DFT results

[r²SCAN+rVV10] wurtzite-phase Al0.75Y0.25N (0001) layer between two grounded Ta-terminated TaN (111) contacts, 8-cation-plane alloy film, zigzag-chain minority-cation order, TaN (rock salt) strained to match, abrupt contacts, single-domain state, planes indexed from the contact P points away from (remark: not checked against measurements; the electrode is strained by up to 7.8%; an electrode reconstructed): out-of-plane polar cation–anion displacement in cation layer 1 = 0.57 Å, out-of-plane polar cation–anion displacement in cation layer 2 = 0.59 Å, out-of-plane polar cation–anion displacement in cation layer 3 = 0.58 Å, out-of-plane polar cation–anion displacement in cation layer 4 = 0.57 Å, out-of-plane polar cation–anion displacement in cation layer 5 = 0.57 Å, out-of-plane polar cation–anion displacement in cation layer 6 = 0.58 Å
[r²SCAN+rVV10] a shorted capacitor of wurtzite GaN (0001) between N-ended TiN(111) electrodes, 8 cation planes thick, rock-salt TiN strained to fit the film, abrupt single-domain model, planes counted from the interface that the polarization points away from (remark: not checked against measurements; the electrode is strained by up to 6.6%; an electrode reconstructed): out-of-plane polar cation–anion displacement in cation layer 1 = 0.65 Å, out-of-plane polar cation–anion displacement in cation layer 2 = 0.64 Å, out-of-plane polar cation–anion displacement in cation layer 3 = 0.64 Å, out-of-plane polar cation–anion displacement in cation layer 4 = 0.63 Å, out-of-plane polar cation–anion displacement in cation layer 5 = 0.63 Å, out-of-plane polar cation–anion displacement in cation layer 6 = 0.63 Å
[r²SCAN+rVV10] a shorted capacitor of wurtzite AlN (0001) between Ru(0001) electrodes, 8 cation planes thick, hcp Ru strained to fit the film, abrupt single-domain model, planes counted from the interface that the polarization points away from (remark: not checked against measurements): out-of-plane polar cation–anion displacement in cation layer 1 = 0.57 Å, out-of-plane polar cation–anion displacement in cation layer 2 = 0.59 Å, out-of-plane polar cation–anion displacement in cation layer 3 = 0.59 Å, out-of-plane polar cation–anion displacement in cation layer 4 = 0.59 Å, out-of-plane polar cation–anion displacement in cation layer 5 = 0.59 Å, out-of-plane polar cation–anion displacement in cation layer 6 = 0.59 Å
[r²SCAN+rVV10] short-circuited Ru(0001)/Hf0.5Zr0.5O2(111)/Ru(0001) capacitor with a polar Pca2_1 film, 6 cation planes thick, ordered alloy, hcp Ru strained to fit the film, abrupt single-domain model, polarization counted from cubic fluorite, polarized from bottom to top, with one O vacancy just under cation plane 3 from the bottom (by its place in the cubic fluorite), on a site that is threefold in the bulk, one per 45 Å², neutral cell, planes counted from the interface that the polarization points away from (remark: not checked against measurements): out-of-plane polar cation–anion displacement in cation layer 1 = 0.00 Å, out-of-plane polar cation–anion displacement in cation layer 2 = 0.02 Å, out-of-plane polar cation–anion displacement in cation layer 3 = 0.23 Å, out-of-plane polar cation–anion displacement in cation layer 4 = 0.24 Å, out-of-plane polar cation–anion displacement in cation layer 5 = 0.25 Å, out-of-plane polar cation–anion displacement in cation layer 6 = 0.31 Å
[r²SCAN+rVV10] wurtzite GaN(0001) thin-film capacitor with its top and bottom Mo(110) electrodes shorted together, 8 cation planes thick, bcc Mo strained to fit the film, abrupt single-domain model, planes counted from the interface that the polarization points away from (remark: not checked against measurements): out-of-plane polar cation–anion displacement in cation layer 1 = 0.69 Å, out-of-plane polar cation–anion displacement in cation layer 2 = 0.65 Å, out-of-plane polar cation–anion displacement in cation layer 3 = 0.65 Å, out-of-plane polar cation–anion displacement in cation layer 4 = 0.65 Å, out-of-plane polar cation–anion displacement in cation layer 5 = 0.65 Å, out-of-plane polar cation–anion displacement in cation layer 6 = 0.65 Å
[r²SCAN+rVV10] a shorted capacitor of wurtzite Zn0.67Mg0.33O (0001) between N-ended TiN(111) electrodes, 8 cation planes thick, ordered alloy with zigzag chains of the rarer cation, rock-salt TiN strained to fit the film, abrupt single-domain model, planes counted from the interface that the polarization points away from (remark: not checked against measurements; the electrode is strained by up to 6.1%; an electrode reconstructed): out-of-plane polar cation–anion displacement in cation layer 1 = 0.59 Å, out-of-plane polar cation–anion displacement in cation layer 2 = 0.62 Å, out-of-plane polar cation–anion displacement in cation layer 3 = 0.62 Å, out-of-plane polar cation–anion displacement in cation layer 4 = 0.62 Å, out-of-plane polar cation–anion displacement in cation layer 5 = 0.62 Å, out-of-plane polar cation–anion displacement in cation layer 6 = 0.62 Å
[r²SCAN+rVV10] a shorted capacitor of tetragonal (P4mm) PbTiO3 (001) between V(001) electrodes, 17 cation planes thick, ending in TiO2, bcc V strained to fit the film, abrupt single-domain model, planes counted from the interface that the polarization points away from (remark: not checked against measurements; the electrode is strained by up to 7.9%): out-of-plane polar cation–anion displacement in cation layer 1 = 0.42 Å, out-of-plane polar cation–anion displacement in cation layer 2 = 0.49 Å, out-of-plane polar cation–anion displacement in cation layer 3 = 0.35 Å, out-of-plane polar cation–anion displacement in cation layer 4 = 0.49 Å, out-of-plane polar cation–anion displacement in cation layer 5 = 0.35 Å, out-of-plane polar cation–anion displacement in cation layer 6 = 0.48 Å
[r²SCAN+rVV10] wurtzite-phase Al0.67Sc0.33N (0001) layer between two grounded Ti-terminated TiN (111) contacts, 8 cation planes thick, ordered alloy with zigzag chains of the rarer cation, rock-salt TiN strained to fit the film, abrupt single-domain model, with 1 N added for each outermost cation at its top interface, polarized toward the top interface, planes counted from the interface that the polarization points away from (remark: not checked against measurements; the electrode is strained by up to 5.6%): out-of-plane polar cation–anion displacement in cation layer 1 = 0.64 Å, out-of-plane polar cation–anion displacement in cation layer 2 = 0.53 Å, out-of-plane polar cation–anion displacement in cation layer 3 = 0.54 Å, out-of-plane polar cation–anion displacement in cation layer 4 = 0.55 Å, out-of-plane polar cation–anion displacement in cation layer 5 = 0.54 Å, out-of-plane polar cation–anion displacement in cation layer 6 = 0.54 Å
[r²SCAN+rVV10] wurtzite-phase Ga0.67Sc0.33N (0001) layer between two grounded N-terminated NbN (111) contacts, 8-cation-plane alloy film, zigzag-chain minority-cation order, NbN (rock salt) strained to match, abrupt contacts, single-domain state, planes indexed from the contact P points away from (remark: not checked against measurements; the electrode is strained by up to 6.2%; an electrode reconstructed): out-of-plane polar cation–anion displacement in cation layer 1 = 0.50 Å, out-of-plane polar cation–anion displacement in cation layer 2 = 0.56 Å, out-of-plane polar cation–anion displacement in cation layer 3 = 0.58 Å, out-of-plane polar cation–anion displacement in cation layer 4 = 0.58 Å, out-of-plane polar cation–anion displacement in cation layer 5 = 0.58 Å, out-of-plane polar cation–anion displacement in cation layer 6 = 0.57 Å
[r²SCAN+rVV10] a shorted capacitor of tetragonal (P4mm) PbTiO3 (001) between Ir-ended IrAl(001) electrodes, 16 cation planes thick, ending in TiO2 below and PbO above, CsCl-type IrAl strained to fit the film, abrupt single-domain model, polarized toward the top interface, planes counted from the interface that the polarization points away from (remark: not checked against measurements; the electrode is strained by up to 8.3%): out-of-plane polar cation–anion displacement in cation layer 1 = 0.32 Å, out-of-plane polar cation–anion displacement in cation layer 2 = 0.45 Å, out-of-plane polar cation–anion displacement in cation layer 3 = 0.34 Å, out-of-plane polar cation–anion displacement in cation layer 4 = 0.47 Å, out-of-plane polar cation–anion displacement in cation layer 5 = 0.34 Å, out-of-plane polar cation–anion displacement in cation layer 6 = 0.48 Å
[r²SCAN+rVV10] wurtzite-phase Zn0.67Mg0.33O (0001) layer between two grounded Ta-terminated TaN (111) contacts, 8 cation planes thick, ordered alloy with zigzag chains of the rarer cation, rock-salt TaN strained to fit the film, single domain, planes counted from the interface that the polarization points away from (remark: not checked against measurements; an interface reacted): out-of-plane polar cation–anion displacement in cation layer 1 = 0.85 Å, out-of-plane polar cation–anion displacement in cation layer 2 = 0.60 Å, out-of-plane polar cation–anion displacement in cation layer 3 = 0.60 Å, out-of-plane polar cation–anion displacement in cation layer 4 = 0.60 Å, out-of-plane polar cation–anion displacement in cation layer 5 = 0.60 Å, out-of-plane polar cation–anion displacement in cation layer 6 = 0.59 Å
[r²SCAN+rVV10] wurtzite-phase ZnO (0001) layer between two grounded Si-terminated CoSi2 (111) contacts, 8 cation planes thick, fluorite-type CoSi2 strained to fit the film, abrupt single-domain model, planes counted from the interface that the polarization points away from (remark: not checked against measurements; an electrode reconstructed): out-of-plane polar cation–anion displacement in cation layer 1 = 0.69 Å, out-of-plane polar cation–anion displacement in cation layer 2 = 0.68 Å, out-of-plane polar cation–anion displacement in cation layer 3 = 0.66 Å, out-of-plane polar cation–anion displacement in cation layer 4 = 0.65 Å, out-of-plane polar cation–anion displacement in cation layer 5 = 0.64 Å, out-of-plane polar cation–anion displacement in cation layer 6 = 0.64 Å